Formula & Space group & System & Method & Remark & Result \\
\hline
baddeleyite-type HfO$_2$ & - & S substitutional on O next to a Sn substitutional on Hf, charge +2, on the O site with 3 Hf at 2.04 to 2.14 Å, atom: S with 1 O at 1.72 Å and 4 Hf at 2.48 to 3.30 Å, part of the defect & r2SCAN ΔSCF & such values missed their lab check, which had only other elements & S 2p BE shift referenced to the sulfur-on-oxygen defect with charge 0 3.08 eV; initial-state contribution to the S 2p core-level shift relative to substitutional S on the O site in charge state 0 3.00 eV; final-state screening term in ΔE$_B$(S 2p) relative to S_O(q = 0) 0.08 eV \\
cubic AlRh & Pm-3m & Cu diffusion by exchange with a vacancy, replacing aluminum, with an aluminum-site vacancy as its partner & r2SCAN & not checked against measurements; activation energies built on it missed their lab check & migration energy for three-dimensional diffusion 2.36 eV; E$_{saddle}$,max (solute hops) − E$_{min}$ (solute–vacancy pair) 2.36 eV \\
amorphous oxide of Ga and Zn in the atomic ratio 1:5 & - & O atom (neighbours Ga at 1.84 Å (which has 4 O), Ga at 1.88 Å (4 O), Ga at 1.97 Å (3 O); 3.52 Å from the defect) at an O vacancy (charge 0; the missing O was bonded to 1 Ga and 3 Zn; nearest metals Ga at 1.6 Å, Zn at 1.7 Å, Zn at 2.6 Å, Zn at 2.8 Å and Ga at 3.2 Å) & r2SCAN with half a core hole & such values missed their lab check; a learned potential made the glass & O K-edge absorption onset shift relative to the same atom without the defect -0.21 eV; O K-edge absorption centroid shift relative to the same atom without the defect -0.04 eV \\
extra Ir atom in H-free amorphous silicon oxycarbide with 9% C & - & charge state +1, averaged over cells & DD-PBE0 on r2SCAN geometries & not checked against measurements; the glass is a bond-switching model & activation barrier for moving 10 Å from the ground-state site 3.86 eV \\
Hf$_{0.5}$Zr$_{0.5}$O$_2$:Sc (Pca2₁, 12.5% cation-site substitution, 3.12% of O sites vacant for charge balance) & - & uniform switching through the tetragonal structure, (111) film, ε$_{biax}$ = 0%, one quasirandom Hf$_{14}$Zr$_{14}$Sc$_4$O$_{62}$ cell & PBEsol & the same calculation in r2SCAN+rVV10 missed its lab check; real films switch at far lower fields & ideal coercive field from the steepest point of the switching energy profile, forward 5.7 MV/cm; intrinsic coercive field from the maximum slope of the switching path, backward 5.8 MV/cm \\
rutile TiO2 & P42/mnm & Ga on Ti's site next to a vacancy of O, charge 0, spin 1/2, about C1 symmetry, nucleus: Ti with 6 O at 1.84 to 2.06 Å, 2.82 Å from the atom with the most spin & HSE06 & hardly checked against measurements for such a metal; the defect's images may have set the spin's place; much of the isotropic part may be the PAW potential's error; the orbital term is left out, and may be large & principal titanium-47 hyperfine parameter closest to zero 0.40 MHz; ⁴⁷Ti principal hyperfine coupling constant (intermediate in magnitude) 2.90 MHz; largest-magnitude principal value of the ⁴⁷Ti hyperfine tensor 5.30 MHz; core-polarization (CP) term of the ⁴⁷Ti contact hyperfine interaction 5.44 MHz \\
AlSb & F-43m & interstitial Zn, neutral, 1e20 defects/cm³ & PBEsol (partly with r2SCAN force constants) + T-matrix and Boltzmann transport & the same calculation in r2SCAN missed its lab check & κ$_L$ reduction at 300 K 49 %; Δ(1/κ) at 300 K 24 m K/kW \\
the gas-phase ion-pair formation e⁻ + AsH(OiPr)2 → As(OiPr)2⁺ + H⁻ + e⁻ & - & - & PBE0-D3(BJ)//ωB97X-D3(BJ) & not checked against measurements & thermochemical reaction threshold ΔE(0 K) 8.82 eV \\
4H-CSi & - & C antisite on the Si site next to a Ti substitutional on Si, 4H polytype, charge -1, spin 1/2, on the quasi-cubic site of Si and the quasi-cubic site of Si, about C1 symmetry, nucleus: Si with 4 C at 1.83 to 1.90 Å, 3.16 Å from the atom with the most spin & HSE06 & - & integrated spin magnetization in the atom's Voronoi volume 0.011 electrons; s-orbital spin population in the atom's PAW sphere 0.004 electrons; N$_p$↑ − N$_p$↓ in the atom's PAW sphere 0.006 electrons \\
metathesis reaction Ga(CH$_3$)$_3$ + BBr$_3$ → Ga(CH$_3$)$_2$Br + BBr$_2$CH$_3$ in the gas phase & - & - & ωB97X-D3(BJ) & - & r(Ga–Br) for the bond formed in the first product 2.31 Å; Mayer bond index for the Ga-Br bond formed in the first product 1.02; Hirshfeld charge of Ga in the first product 0.50 e; B-C bond length in the second product (bond formed by the reaction) 1.55 Å; Mayer bond index for the B-C bond formed in the second product 1.23; Hirshfeld partial charge q(B) in the second product 0.14 e \\
amorphous InGaZnO_x (In/Ga/Zn molar ratio 1/2/1) & - & Ga atom (bonded to 4 O; 3.71 Å from the defect) at an O vacancy holding one H (charge -1; as H on metal; the missing O was bonded to 1 In, 1 Ga and 1 Zn; nearest metals Ga at 1.8 Å, Zn at 2.1 Å, In at 2.6 Å, Zn at 3.0 Å and Ga at 3.2 Å) & r2SCAN & not checked against measurements; a learned potential made the glass; it may ionize in a larger cell; metals trap two of the electrons, and in HSE06 such forms are almost never as stable as charge +1; without the cell's charged background, about 0.2 eV higher per unit of positive charge; with the core hole its sign may differ & initial-state chemical shift of the Ga 1s binding energy from its mean in the defect-free film -0.31 eV; initial-state Ga 1s core-level shift (CLS) from the same atom's binding energy in the pristine structure -0.30 eV \\
2H-AlN & - & Ti substitutional on Al next to interstitial H, charge -2, spin 1, about Cs symmetry, nucleus: Al with 4 N at 1.84 to 1.93 Å, 3.04 Å from the atom with the most spin, mean of 2 alike & r2SCAN on HSE06 geometries & - & ²⁷Al quadrupolar coupling constant -5.89 MHz; integrated spin magnetization in the atom's Voronoi volume 0.032 electrons \\
bond-breaking step Al(CH$_3$)$_2$Cl$_2$* → Al(CH$_3$)Cl$_2$* + CH$_3$* on the Al/Cu-terminated (101) slab of θ-CuAl$_2$ & - & - & RPBE//rev-vdW-DF2 & DFT didn't follow the whole path & reaction barrier measured from the adsorbed reactant 0.75 eV \\
rhombohedral AlLaO$_3$ & - & Hf substitutional on Al next to interstitial H, charge 0, atom: O with 1 Al at 1.85 Å, 1 Hf at 2.02 Å and 4 La at 2.55 to 3.00 Å, 2.0 Å from the defect & PBEsol ΔSCF on r2SCAN geometries & such values missed their lab check & O 1s core-level binding energy shift from the defect-free crystal 0.26 eV \\
cubic O$_3$Y$_2$ & Ia-3 & Ca substitutional on Y next to a Ge substitutional on Y, charge +2, spin 1, on the Y site with 6 O at a mean 2.28 Å and the Y site with 6 O at a mean 2.28 Å, about C1 symmetry, nucleus: O with 4 Y at 2.20 to 2.36 Å, 2.76 Å from the atom with the most spin & r2SCAN on HSE06 geometries & - & ¹⁷O quadrupolar coupling constant C$_Q$ 1.23 MHz; integrated spin magnetization in the atom's Voronoi volume 0.091 electrons \\
α-cristobalite SiO2(101) with 4.9 single silanols per nm² & - & reaction O-H* + SiH3(NEt2) → O-SiH3* + HNEt2 (first ligand exchange), 1.63 nm² cell & r2SCAN+rVV10 & - & product bond length r(Si–O) for the newly formed bond 1.64 Å \\